Simulation summary

With r²SCAN, we obtain for C_Si-C_Si in 3C-carborundum (F-43m, No. 216) (3C polytype, charge +2, Cs symmetry, local vibrational mode: the 5th highest of 6, mostly of atoms other than the defect's C and C, in a phonon gap) (remark: the structure may be metastable in r2SCAN) a mode kinetic energy fraction on the larger contributor of 2 nearby C atoms of 0.18, a fraction of the mode's kinetic energy on a nearby C atom (smaller contribution of 2 such atoms) of 0.17, a fraction of the mode's kinetic energy on one C atom 1.61 Å from the defect C (larger fraction of 2 such atoms) of 0.10, a mode KE fraction on a C neighbor at 1.61 Å from the defect C (lower value of 2 such neighbors) of 0.10, a maximum single-atom fractional contribution to the kinetic energy of the mode among the 3 carbon atoms 1.53 Å from the defect's carbon atom of 0.06 and a proportion of the vibrational mode's kinetic energy localised on one carbon atom 1.48 Å from the defect's carbon of 0.05.

Calculations on Ca_Zr-N_O in baddeleyite (zirconium oxide) (charge +3, at a 3-fold site of O, C1 symmetry, local vibrational mode: the highest of 3, mainly a stretch of O-N) with r²SCAN (remark: the structure may be metastable in r2SCAN) yield a mode kinetic energy fraction on the defect N of 0.56 and a squared amplitude of the normalised mass-weighted eigenvector on one O atom at a distance of 1.24 Å from the defect N of 0.42.